DFT results

Sr₂LaTaO₆ [R-3, no. 148]
functional: GGA-PBEsol
me*: 0.68 mₑ

Rb3K3Te2SSe3 [R3]
functional: r²SCAN
me*: 0.37 mₑ

SrCd5O6 [C2/m]
functional: GGA-PBEsol
me*: 0.19 mₑ

La3Au3SbP2H3 [R3]
functional: LDA
remark: doubtful: the gap is so narrow that the bands may be inverted
me*: 0.12 mₑ

KAuSe [Cmcm, no. 63]
functional: r²SCAN
remark: doubtful
me*: 0.41 mₑ

LiYS₂ [P3m1, no. 156]
functional: HSE06
me*: 0.88 mₑ

Zr₂Pt₂GaAs [I-42d, no. 122]
functional: GGA-PBEsol
me*: 0.69 mₑ

CdTa₂O₆ [C2/m, no. 12]
functional: r²SCAN
remark: doubtful
me*: 1.51 mₑ

Pb₂TeI₂ [R-3m, no. 166]
functional: LDA
me*: 0.20 mₑ

LiScSe₂ [R-3m, no. 166]
functional: GGA-PBEsol
me*: 0.50 mₑ

MgHgSi₂Sb₄ [I-4, no. 82]
functional: LDA
me*: 0.04 mₑ

ordered AlP₀.₂₅As₀.₇₅ [Pm, no. 6]
functional: optPBE-vdW
me*: 0.30 mₑ

Al₄SnAs₂Se [I-42m, no. 121]
functional: optB86b-vdW
me*: 0.13 mₑ

SnPbSi2O8 [P2/m]
functional: LDA
me*: 0.24 mₑ

BaInAlTe4 [P4/nbm]
functional: r²SCAN+D4
me*: 0.25 mₑ

PbZnSe₂ [Pmn2₁, no. 31]
functional: r²SCAN
me*: 0.47 mₑ